DFT results

compound  symmetry  method  absorption cross section per unit volume of a small sphere in water from 400 to 700 nm [μm²/μm³]  absorption cross section per unit volume of a small sphere in water from 700 to 1350 nm [μm²/μm³]
Pd7Cu2Ag3  Fmmm  r²SCAN  21  4.6
tetragonal Ba2Au3In4Ge  P-4m2  r²SCAN  20  5.3